| compound | symmetry | case | theory | remark | result |
|---|---|---|---|---|---|
| germanium | P6₃/mmc | substitutional In on the Ge site at the I3 (T2) (0001) stacking fault, q = -1 | r2SCAN (VASP) | - | QTAIM charge of In in the site adjacent to the fault plane 0.4 e; d_min(In–Ge) at the site closest to the fault plane 2.556 Å; distance of the In atom from its nominal position when occupying the site nearest the fault plane 0.02 Å; Bader charge of In far from the fault 0.4 e; smallest indium–germanium separation well away from the fault 2.560 Å; off-center displacement of In far from the fault 0.01 Å |
| Ir(111) surface with a 1/4 ML (2×2) oxygen overlayer in fcc hollow sites | - | O atom (in C5MoO5; bonded to C; O-C 1.15 Å; one of 2 alike) of reacted Mo(CO)6 (split into C5MoO5 (on Ir and O) and CO (on Ir)), surface coverage 0.98 nm⁻² | r2SCAN ΔSCF on r2SCAN+rVV10 geometries | its lab check passed, but had no case like this; other products may be lower | O 1s binding energy (referenced to the Fermi level, calibrated to one measured line) 531.79 eV |
| clean CoSi₂(111) surface with Si–Co–Si trilayer termination | - | F atom (in F4Mo; bonded to Mo, and to Si of the surface) of reacted MoF6 (split into F4Mo (on Co and Si) and 2 × F (on Si)), surface coverage 0.91 nm⁻² | r2SCAN+rVV10 | other products may be lower | F–Mo bond length 2.19 Å; r(F_ads–Si_surf) 1.71 Å; vertical offset Δz from the highest non-H atom of the pre-adsorption surface 1.7 Å |
| a-SiO₂ (4.1 OH/nm²) | - | reaction O-H* + MoF6 → O-MoF5* + HF at a full inhibitor layer of bis(dimethylamino)dimethylsilane (bound by SiMe2(NMe2)2 + H* → SiC4H12N* + C2H7N; 2.1 per nm²), in-plane cell area 1.45 nm² | HSE06-D3(BJ)//r2SCAN+rVV10 | not checked against measurements; one patch of a glass that a learned potential made; the slab has a lower form | energy of the adsorbed products relative to the separated reactants 0.63 eV |
| dissociation of adsorbed CHCHN into adsorbed CCHN and H on the Al/Ni-terminated NiAl(110) surface | - | - | harmonic transition-state theory on RPBE//rev-vdW-DF2 | - | base-10 logarithm of the forward reaction rate constant in s⁻¹ at 200 °C 2.6; base-10 logarithm of the forward reaction rate constant in s⁻¹ at 300 °C 4.4; base-10 logarithm of the forward reaction rate constant in s⁻¹ at 400 °C 5.8; log10(k_rev/s⁻¹) at 300 °C, per site at unit coverages 8.6 |
| gaseous YH(vinyl)2⁺ | - | doublet, rearranged, cation of: hydridodivinylyttrium | ωB97X-D3(BJ) | - | minimum Y-H distance 1.916 Å |
| [Ga(NH₂OH)(H₂O)₅]³⁺ + NH₂OH ⇌ [Ga(NH₂OH)₂(H₂O)₄]³⁺ + H₂O in water | - | ligand, in any protonation state: hydroxylamine | r2SCAN-D4/SMD//B3LYP-D4 with 12 explicit outer waters | the same calculation in ωB97M-V/SMD missed its lab check; the method's mean absolute error on like measurements is 1.9 log units | binding constant expressed as log10 K at 25 °C 6.3 |
| gaseous HfHF3 | - | name: trifluorohydridohafnium | ωB97M-V//ωB97X-D3(BJ) | - | H 1s weight in the hole orbital created by vertical ionization 64 %; Hf 5d weight in the hole orbital created by vertical ionization 17 %; Hf 6s weight in the hole orbital created by vertical ionization 12 %; proportion of the orbital losing an electron on vertical ionization that is not described by the free atoms' occupied shells 4 %; r.m.s. radius of the orbital that loses an electron on vertical ionisation 1.2 Å |
| amorphous HfO2 with 6.7 OH per nm² | - | reaction O-H* + Hf(MeCp)2Me(OMe) → O-Hf(MeCp)2Me* + MeOH (Hf(MeCp)2Me(OMe) = methoxo(methyl)bis(methylcyclopentadienyl)hafnium), 1.19 nm² cell | r2SCAN+rVV10 | one patch of a glass that a learned potential made | Bader charge of the reacting H atom at the transition state 0.64 e; Bader charge of the reacting Hf atom at the transition state 2.27 e |
| gas-phase ion-pair dissociation e⁻ + OsBr₃ → OsBr₂⁺ + Br⁻ + e⁻ | - | - | B2GP-PLYP-D3(BJ)//ωB97X-D3(BJ) | not checked against measurements | thermochemical threshold at 0 K 8.46 eV |
| clean W(110) surface | - | bis(cyclopentadienyl)dihydridomolybdenum adsorbed on a full inhibitor layer of acetic acid (bound by AcOH → C2H3O2* + ½ H2; 7.4 per nm²), less one molecule per cell,, in-plane cell area 1.48 nm² | rev-vdW-DF2//r2SCAN+rVV10 | not checked against measurements | molecular adsorption energy (negative if bound) -0.37 eV |
| gaseous ZnH(SMe) | - | name: hydrido(methanethiolato)zinc | B2GP-PLYP-D3(BJ)//ωB97X-D3(BJ) | not checked against measurements | VIE 8.87 eV; adiabatic ionisation energy 8.71 eV; EA_adiab 0.08 eV; anion vertical detachment energy 0.95 eV |
| amorphous Si3N4 with 4.3 NH2 and 4.3 NH per nm² | - | reaction N-H* + Ti(NMe2)4 → N-Ti(NMe2)3* + HNMe2 (Ti(NMe2)4 = tetrakis(dimethylamido)titanium), 1.16 nm² cell | optB88-vdW//r2SCAN+rVV10 | not checked against measurements; its edge-sharing tetrahedra may be unusually reactive; one patch of a glass that a learned potential made; the slab has a lower form | energy of the adsorbed products relative to the separated reactants -1.04 eV; ΔEr for non-interacting reactants going to non-interacting products -0.76 eV; desorption energy of the gaseous by-product 0.28 eV |
| F on O's site in amorphous In-Ga oxide (In:Ga = 3:1) | - | at an O site originally bonded to Ga at 1.89 Å, Ga at 1.98 Å, In at 2.15 Å, In at 2.45 Å | r²SCAN | a learned potential made the glass; not checked against measurements; one site in one model | ΔE for filling V_O with ½F₂ (q = 0 → +1, EF = E_CBM, negative if favorable) -5.34 eV; ΔE for filling V_O with ½F₂ (q = +2 → +1, EF = E_CBM, negative if favorable) -3.46 eV |
| the gas-phase reaction La(NEtMe)3 → LaH(NEtMe)2 + MeN=CHMe | - | - | PBE0-D3(BJ) | not checked against measurements; the saddle lies below the separated products | one-step enthalpy of the transition state relative to the reactants at 298 K 95.4 kJ/mol; one-step activation entropy at 298 K and 1 bar -5 J/(mol K) |
| gas-phase reaction Ir(allyl)(C2H4)2 + NH3 → Ir(NH2)(C2H4)2 + propene | - | - | PBE0-D3(BJ) | not checked against measurements; the saddle lies below the separated products; the barrier from the reactants' complex may be much higher | one-step activation enthalpy at 298 K relative to the separated reactants 103.0 kJ/mol; entropy of activation at 298 K and 1 bar (elementary step, from separated reactants) -173 J/(mol K) |
| a-In–Ga–Zn–O with cation ratio In:Ga:Zn = 1:1:4 | - | Zn atom (bonded to 5 O; 3.94 Å from the defect) at interstitial H (charge -1; as a hydroxyl; nearest metals Zn at 2.2 Å, Zn at 2.4 Å, Zn at 2.4 Å, Ga at 2.6 Å and In at 2.9 Å) | r²SCAN | not checked against measurements; a learned potential made the glass; it may ionize in a larger cell; metals trap two of the electrons, and in HSE06 such forms are almost never as stable as charge +1; without the cell's charged background, about 0.2 eV higher per unit of positive charge; with the core hole its sign may differ | initial-state ΔBE(Zn 1s) vs. the Zn mean in the defect-free film -0.43 eV; change in the atom's initial-state Zn 1s binding energy on introducing the defect -0.11 eV |
| low-density a-InGaZnO₄ (ρ = 4.75 g/cm³) | - | In atom (bonded to 5 O at 2.08 to 2.44 Å), quenched structure 5, no defects | HSE06 on r2SCAN geometries | such values missed their lab check, which had only other elements; a learned potential made the glass | indium-115 quadrupolar coupling C_Q -356 MHz |
| electron-induced fragmentation of gas-phase CrI into I⁺, a neutral chromium atom and 2 outgoing electrons | - | - | r2SCAN-D4//ωB97X-D3(BJ) | not checked against measurements; includes a large, rough spin-orbit shift | thermochemical threshold at 0 K 12.98 eV |
| (2×2)-O/Ru(0001) (0.25 ML, hcp hollow) | - | C atom (in CH3; bonded to 3 H, and to Ru of the surface) of reacted HfCp2Me2 (split into C11H13Hf (on O) and CH3 (on Ru)), surface coverage 0.99 nm⁻² | PBEsol ΔSCF on r2SCAN+rVV10 geometries | not checked against measurements; other products may be lower | core-level C 1s binding-energy shift (relative to C bonded to 3 H and Hf in gaseous HfCp2Me2, after adding the adsorbate-free surface's work function) -0.56 eV |
| wurtzite AlN with Li on 2.08% of the cation sites and Si on 4.17% of the cation sites | - | stress-free, one quasi-random Al45Si2LiN48 cell | r2SCAN+rVV10 | - | longitudinal acoustic velocity along c (open circuit) 11.11 km/s |
| wurtzite AlN co-doped with Zn (4.17% of cation sites) and Ta (2.08% of cation sites) | - | stress-free, Al₄₅Zn₂TaN₄₈ SQS supercell, one configuration | PBEsol | not checked against measurements | lattice constant a 3.127 Å; lattice parameter c 4.998 Å |
| a-InZnO (In:Zn = 2:1) | - | O atom (bonded to 1 In and 3 Zn; 2.84 Å from the defect) at an O vacancy holding two H (charge +2; as one H on metal and a hydroxyl; the missing O was bonded to 2 In and 2 Zn; nearest metals In at 2.0 Å, Zn at 2.1 Å, In at 2.7 Å, Zn at 3.3 Å and Zn at 3.4 Å) | r²SCAN | not checked against measurements; a learned potential made the glass; without the cell's charged background, about 0.2 eV higher per unit of positive charge; with the core hole its sign may differ | initial-state ΔBE(O 1s) vs. the O mean in the defect-free film -0.30 eV; change in the atom's initial-state O 1s binding energy on introducing the defect -0.32 eV |
| gas-phase reaction MoO2Br2 + cyclo[OSiH2OSiH2] → MoO2(OSiH2OSiH2Br)Br | - | second reactant: a molecular model of a siloxane ring of two Si; surface modeled: silica | PW6B95-D3(BJ)//ωB97X-D3(BJ) | not checked against measurements | enthalpy of reaction at 298 K -112.0 kJ/mol |
| Ni₂LuSi₂ | I4/mmm | - | RPBE | not checked against measurements | product of bulk resistivity and electron mean free path for current along a, with constant mean free path 12.0 ×10⁻¹⁶ Ω m²; (ρ₀λ)_c, constant mean free path 7.49 ×10⁻¹⁶ Ω m²; (ρ₀λ)_avg, average over transport directions, constant mean free path 9.99 ×10⁻¹⁶ Ω m² |
| gas-phase protolysis WH2Cp2 + HCl → WH2CpCl + CpH | - | - | PBE0-D3(BJ)//ωB97X-D3(BJ) | the same calculation in ωB97M-V missed its lab check on transition metals' reaction enthalpies | enthalpy of reaction at 298 K 122.1 kJ/mol |
| substitutional copper on an tantalum site in a-Ta₅₀C₂₅N₂₅ | - | averaged over the different sites | PBEsol on r2SCAN geometries | not checked against measurements; a learned potential made the glass; some hops differ from the host atom's; only 2 sites gave a value; sites were chosen for an easy hop of the host's atom | binding energy to a neighboring Ta vacancy (positive = attractive) 0.00 eV |
| gas-phase reaction Rh(PF₃)⁺ → Rh + PF₃⁺ | - | - | ωB97M-V//ωB97X-D3(BJ) | not checked against measurements; a ground state's spin is unsure; an atom's spin-orbit lowering may be too small | dissociation energy at 0 K 5.91 eV |
| clean Cu(111) surface | - | C atom (in C2H6N; bonded to 3 H and N; one of 2 alike) of the adsorbed product of the step SiMe3(NMe2) → SiMe3* + NMe2*, surface coverage 1.14 nm⁻² | RPBE ΔSCF on r2SCAN+rVV10 geometries | not checked against measurements; the product may have lower forms | C 1s BE shift from C attached to 3 H and one N in TMSDMA vapor, after addition of the adsorbate-free substrate's work function -1.54 eV |
| the aqueous cleavage of the Si-O bond of Si(CH3)(OH)2-OSi(OH)3 (a cluster model of a low-k organosilicate) by HF with H3O⁺ | - | 3 further explicit waters, etchant at 1 mol/L, its parts already together, associative path | ωB97M-V/C-PCM//B3LYP-D4 | this method missed its lab check | G(TS4) − G(separated reactants) for Si-O cleavage at 25 °C 41.5 kJ/mol; ΔG(separated reactants → product complex) at 25 °C 9.9 kJ/mol |
| the gas-phase dissociative ionization e⁻ + SiH2(NMe2)2 → SiH(NMe2)2 + H⁺ + 2 e⁻ | - | - | ωB97M-V//ωB97X-D3(BJ) | not checked against measurements | thermochemical threshold at 0 K 17.41 eV |
| gas-phase dissociative ionization e⁻ + Te(vinyl) → Te + C2H3⁺ + 2 e⁻ | - | - | PBE0-D3(BJ)//ωB97X-D3(BJ) | not checked against measurements | thermochemical threshold at 0 K 11.40 eV |